According to r2SCAN, Au<sub>2</sub>EuCe in P2<sub>1</sub>/m has a site-resolved magnetic moment (Ce) of 1.09 μ_B and a site-resolved magnetic moment (Eu) of 6.84 μ_B.